Calculated properties

Sr3As4 in #43 by HSE => theoretical bandgap energy 1.14 eV
KU2Se6 in #71 by r²SCAN+rVV10 => theoretical density 6.73 g/cc, ΔE vs. competing phases -22 meV/atom, energy of cohesion 4.60 eV per atom, D(EF) 0.12 per eV per atom
TiICl2 in P1 by r²SCAN+U => E_form -1.56 eV per atom
NaMn2CrO6 in #12 by r²SCAN+rVV10 => B0 79 GPa